{"formula": "Ag5Hf2F13", "sg": "#1", "xc": "r2SCAN+rVV10", "shear elastic modulus [GPa]": 14, "E [GPa]": 38}
{"formula": "SmNi2Si2", "sg": "I4/mmm", "xc": "r2SCAN", "shear elastic modulus [GPa]": 77, "E [GPa]": 196}
{"formula": "LiCu3SiTe4", "sg": "#62", "xc": "r2SCAN", "shear elastic modulus [GPa]": 20.8, "E [GPa]": 54.7}
{"formula": "potassium fluoroboratoberyllate (KBe2(BO3)F2)", "sg": "#155", "xc": "r2SCAN", "shear elastic modulus [GPa]": 41, "E [GPa]": 97}
{"formula": "KHC2O", "sg": "#1", "xc": "r2SCAN+rVV10", "shear elastic modulus [GPa]": 22, "E [GPa]": 56}
{"formula": "YBi2O4I", "sg": "P4/mmm", "xc": "r2SCAN+rVV10", "shear elastic modulus [GPa]": 45, "E [GPa]": 112}
{"formula": "Lu7Pt16Cu8Be", "sg": "#8", "xc": "r2SCAN", "shear elastic modulus [GPa]": 63, "E [GPa]": 167}
{"formula": "V13O31", "sg": "#174", "xc": "r2SCAN+D4", "shear elastic modulus [GPa]": 29, "E [GPa]": 73}
{"formula": "NaAlS2", "sg": "#166", "xc": "r2SCAN", "shear elastic modulus [GPa]": 44, "E [GPa]": 108}
{"formula": "Co2Pt3", "sg": "#166", "xc": "r2SCAN", "shear elastic modulus [GPa]": 98, "E [GPa]": 259}
{"formula": "Ba3Pd8Hg", "sg": "#160", "xc": "r2SCAN", "shear elastic modulus [GPa]": 29, "E [GPa]": 79}
{"formula": "HfGeSe3", "sg": "Pnma", "xc": "r2SCAN+rVV10", "shear elastic modulus [GPa]": 16, "E [GPa]": 40}
{"formula": "NaPbLaIr6B7N7Te12", "sg": "#143", "xc": "r2SCAN+rVV10", "shear elastic modulus [GPa]": 23, "E [GPa]": 61}
{"formula": "LiMn2FeO6", "sg": "#12", "xc": "r2SCAN+U", "shear elastic modulus [GPa]": 44, "E [GPa]": 110}
{"formula": "Sr3Po2Br2", "sg": "#166", "xc": "r2SCAN+rVV10", "shear elastic modulus [GPa]": 11, "E [GPa]": 28}
{"formula": "Y2IrGe6", "sg": "Cmce", "xc": "r2SCAN", "shear elastic modulus [GPa]": 64, "E [GPa]": 159}